clean Cu(111) surface, reaction HfCp(NMe2)3 → Hf(C5H5)(NMe2)2* + NMe2* (HfCp(NMe2)3 = (cyclopentadienyl)tris(dimethylamido)hafnium) at a full inhibitor layer of butanoic acid (bound by nPrCOOH → C4H7O2* + ½ H2; 6.1 per nm²), less one molecule per cell,, 1.48 nm² cell by r2SCAN+rVV10 (remark: a surface atom is drawn up, over an unknown barrier; an unconfirmed saddle) → reacting Hf-N distance at the transition state 3.58 Å, reacting N-Cu distance at the transition state 1.83 Å